Within r2SCAN meta-GGA, Cu_{Al} in ordered Ga0.875Al0.125As in F-43m (ordered alloy) is found to have a nearest-neighbour distance d_NN of Cu (neighbour: As), charge 0 of 2.35 Å, an off-center displacement of Cu (charge state 0) of 0.01 Å, a nearest-neighbour distance d_NN of Cu (neighbour: As), charge -1 of 2.35 Å and an off-center displacement of Cu (charge state -1) of 0.03 Å.